GGA-PBEsol predicts that SrCaPtCu [F-43m] has a mean atomic volume of 22.5 Å³ per atom.
r²SCAN gives Ba2La2Ag2SeS5 [Cm] a wavenumber of the lowest-lying optical phonon at the Brillouin zone centre (negative if imaginary) of 10.32 cm⁻¹, an average electronic part of the relative permittivity of 6.001 and a mean long-wavelength refractive index of 2.450.
r²SCAN gives YScN2 [P3m1] a theoretical VBM–CBM gap of 0.39 eV.
r2SCAN+SOC gives AgScS2 [P-4m2] an E_form of -1.31 eV/atom.
PBEsol+DMFT gives V2MnIr3 [P4/mmm] a maximum long-time d-shell magnetic moment in the paramagnetic phase of 3.422 μB and a largest instantaneous d-electron local moment of 3.612 μB.
HSE gives strontium pyrophosphate [C2/m] a theoretical VBM–CBM gap of 6.74 eV.
HSE predicts that VCuN [P4/nmm] (at 12 GPa) has a wavenumber of the lowest-lying optical phonon at the Brillouin zone centre (negative if imaginary) of 86.73 cm⁻¹.
MACE-MPA-0 (machine-learned potential) gives Rb2Cu2TeSe [Amm2] an E_form of -0.64 eV/atom.